DFT results

La3SbN2 [P21/m], temperature: 600, bands: hse06, carriers: electrons, doping: 19
functional: strained cells' stresses (r2SCAN)
longitudinal elastic modulus (AMSET input): 60 GPa

MoW7Se16 [P-6m2, No. 187]
functional: strained cells' stresses (r2SCAN+rVV10)
longitudinal elastic modulus (AMSET input): 102 GPa

SnGaAgSe4 [I-4, No. 82]
functional: strained cells' stresses (r2SCAN+rVV10)
longitudinal elastic modulus (AMSET input): 56 GPa

Zn3InAlO6 [R3m]
functional: strained cells' stresses (r2SCAN)
longitudinal elastic modulus (AMSET input): 246 GPa

Cd5SeS4 [R3m]
functional: strained cells' stresses (r2SCAN)
longitudinal elastic modulus (AMSET input): 81 GPa

SnCs2Se3 [C2/m, No. 12]
functional: strained cells' stresses (r2SCAN+rVV10)
longitudinal elastic modulus (AMSET input): 22 GPa

Be2Sn2As3P [C2]
functional: strained cells' stresses (r2SCAN+rVV10)
longitudinal elastic modulus (AMSET input): 138 GPa

AlGaZnO4 [Imma, No. 74]
functional: strained cells' stresses (r2SCAN)
longitudinal elastic modulus (AMSET input): 335 GPa

Pb2SeS [R-3m, No. 166]
functional: strained cells' stresses (r2SCAN)
longitudinal elastic modulus (AMSET input): 95 GPa

CuAu-I AlGaAs2
functional: strained cells' stresses (r2SCAN+rVV10)
longitudinal elastic modulus (AMSET input): 138 GPa

Pd3Nb2Se8 [Pbam, No. 55]
functional: strained cells' stresses (r2SCAN+rVV10)
longitudinal elastic modulus (AMSET input): 62 GPa

GaMg2CuSe4 [I-42m, No. 121]
functional: strained cells' stresses (r2SCAN)
longitudinal elastic modulus (AMSET input): 87 GPa